{"formula": "InGaZnO₄ in a low-density amorphous state at 5.24 g/cm³", "case": "Zn atom (bonded to 4 O; 2.48 Å from the defect) at interstitial H (charge +1; as a hydroxyl; nearest metals Zn at 2.5 Å, Zn at 2.5 Å, In at 2.8 Å, In at 2.8 Å and Ga at 2.9 Å)", "xc": "LAK on r²SCAN geometries", "remark": "such values missed their lab check; a learned potential made the glass; includes a lasting rearrangement of the glass", "QCC C_Q for Zn-67 [MHz]": -23.9}